[DFT (r2SCAN)] CaOs₂B₂ (space group Fddd): atomic volume = 14.7 A^3/atom
[r2SCAN+rVV10] cadmium selenate (space group Cmcm): net spin moment = 0.00 μB per atom
[DFT (r2SCAN)] TlBSe₃ (space group Cc): density = 5.97 g cm⁻³, decomposition energy ΔE_d (compound minus competing phases) = 5 meV atom⁻¹, cohesive energy per atom = 3.47 eV atom⁻¹
[r2SCAN+D4] S₂O₃Cl₃ (space group P-1): atomic volume = 20.6 A^3/atom